DFT results

crystal	space group	case	functional	result
rhombohedral Hf<sub>4</sub>TiCN<sub>4</sub>	R3m, rhombohedral	-4.5% (10-10) biaxial strain, out-of-plane dimension fixed	PBE	mean distance to the nearest neighbour 2.157 Å; shortest distance from Hf to its first shell of neighbours 2.150 Å; longest distance from Hf to its first shell of neighbours 2.280 Å
trigonal WZrSe<sub>2</sub>Te<sub>2</sub>	P3m1, trigonal	keeping the WMoSe<sub>2</sub>Te<sub>2</sub> lattice	rev-vdW-DF2	mean distance to the nearest neighbour 2.672 Å; mean distance from the Zr site to its 6 nearest neighbours 2.786 Å
trigonal PbSnBi<sub>2</sub>	P3m1, trigonal	+1.5% (0001) biaxial strain, out-of-plane dimension fixed	PBE	mean distance to the nearest neighbour 3.172 Å; shortest distance from Sn to its first shell of neighbours 3.177 Å; longest distance from Sn to its first shell of neighbours 3.766 Å
monoclinic ordered Sn<sub>0.2</sub>Ge<sub>0.4</sub>Si<sub>0.4</sub>	Cm, monoclinic	-3% (100) biaxial strain, out-of-plane dimension fixed	PBEsol	mean distance to the nearest neighbour 2.386 Å; shortest distance from Ge to its first shell of neighbours 2.370 Å; longest distance from Ge to its first shell of neighbours 2.574 Å